Compound; Space group; System; Method; Result
In3P2As; Cc; (010) surface, 6.3 Å film; DFT (r2SCAN); E_vac − E_CBM 4.45 eV
Ba2FeO6Ti; Fm-3m, no. 225; neutral Fe vacancy defect (Vac_Fe), 40-site supercell; SOGGA; "mean density of states in a window of roughly ±0.4 eV centred on EF 0.371 states/eV per atom; spin polarization near the Fermi level -21.14 %; net spin magnetic moment per cell 8.558 μ_B; largest single-site spin moment (m_max) 2.162 μ_B"